Simulation summary

DFT-LDA run on Mn (P63/mmc), (0001) surface, 4.0 Å film finished: surface energy σ = 3.14 J/m²
PET-OMAD-S (machine-learned potential) run on CsCdBiBr6 (11-20) surface (P312), 10.9 Å slab finished: surface energy σ = 0.14 J/m²
PET-OMat-S (machine-learned potential) run on Sc2MnNiO6 (0 1 0) surface (P2_1/c), 10.7 Å slab (remark: not the ground state) finished: surface energy σ = 1.49 J/m²
BLYP+D3(BJ) run on CsMgBi (1 0 0) surface (P4/nmm), 5.0 Å slab (remark: doubtful: it includes the strain energy of another functional's geometry) finished: surface energy σ = 0.56 J/m²
HSEsol run on CuHgSI (Pna21), (100) surface, 10.6 Å film (remark: doubtful: it includes the strain energy of another functional's geometry) finished: surface energy σ = 0.16 J/m²
HSE run on MnAl2 (Fddd), (010) surface, 5.9 Å film (remark: doubtful: it includes the strain energy of another functional's geometry) finished: surface energy σ = 1.32 J/m²
HSE run on FeCo7 (P-6m2), (11-20) surface, 3.7 Å film (remark: doubtful: it includes the strain energy of another functional's geometry) finished: surface energy σ = 1.62 J/m²
GGA-PBEsol run on Ba2Y2O5 (C2/m), (010) surface, 6.4 Å film finished: surface energy σ = 0.86 J/m²